First-principles data

- AlTiN2 (I4_1/amd), neutral vacancy on the Al sublattice, reconstructed configuration, one Ti moved to give V_Ti + Ti_Al, Al removed to a reservoir of the pure element: DFT (r2SCAN) (remark: not checked against measurements) E_form 0.95 eV
- Al2Cu (I4/mcm), neutral vacancy on the Al sublattice, reference state for the removed atom: pure Al: RPBE on rescaled r²SCAN geometries (remark: not checked against measurements) E_form 1.31 eV
- Pt (Fm-3m), neutral lattice vacancy: DFT (r2SCAN) (remark: not checked against measurements; run without spin, though r2SCAN would give the crystal moments) E_form 0.59 eV [measured: Pt (fcc, Fm-3m): vacancy formation energy 1.35 eV]
- NbC (Fm-3m), neutral Nb vacancy, removed Nb referred to the pure element: r²SCAN+rVV10 on rescaled r²SCAN geometries (remark: not checked against measurements; the defect's cell may have distorted, which slightly raises its energy) E_form 4.71 eV
- Ta2C (P-3m1), neutral vacancy on the Ta sublattice, reference state for the removed atom: pure Ta: DFT (r2SCAN) (remark: not checked against measurements) E_form 5.40 eV
- TiN (Fm-3m), neutral vacancy on the Ti sublattice, reference state for the removed atom: pure Ti: RPBE on rescaled r²SCAN geometries (remark: not checked against measurements) E_form 2.80 eV
- Zr (P6_3/mmc), neutral lattice vacancy: PBEsol on rescaled r²SCAN geometries (remark: not checked against measurements) E_form 2.18 eV [measured: Zr (β (bcc), Im-3m): vacancy formation energy 1.75 eV]
- VSi2 (P6_222), neutral vacancy on the Si sublattice, reference state for the removed atom: pure Si: RPBE on rescaled r²SCAN geometries (remark: not checked against measurements) E_form 2.09 eV
- Al2Pt (Fm-3m), neutral vacancy on the Al sublattice, reference state for the removed atom: pure Al: RPBE on rescaled r²SCAN geometries (remark: not checked against measurements) E_form 2.06 eV
- CoSi (P2_13), neutral vacancy on the Co sublattice, reference state for the removed atom: pure Co: PBEsol on rescaled r²SCAN geometries (remark: not checked against measurements) E_form 1.63 eV